Calculated properties

## InGaAl2N4 [I-42m], +2.4% biaxial strain in the (001) plane, other dimensions held
HSE06 results
calculated Eg^dir: 2.849 eV

## SrYAg2 [P4/mmm]
PBEsol results
average band velocity magnitude at EF: 4.459 10⁵ m/s
shear modulus (VRH average): 22.78 GPa
E_Hill: 58.95 GPa
C11: 72.11 GPa
C12: 36.27 GPa
C13: 33.04 GPa